Computed values

* S-decorated V_As near the interface between Al2O3 and cation-terminated In0.5Ga0.5As(001), depth 2.0 Å in In0.5Ga0.5As from interface 1, upper cation-terminated In0.5Ga0.5As(001)/Al2O3 interface: HSE06 (remark: one site in one model; this method missed its lab check) isotropic In-115 hyperfine coupling constant of the atom with the largest spin density, charge state 0 7450.8 MHz